Calculated properties

- In2Ga6As5Sb3 (space group P3m1), P substituting for As (site 3 of 5), 1 in 15: r²SCAN+D3(BJ) (remark: doubtful: it includes the strain energy of another functional's geometry) substitutional energy 0.06 eV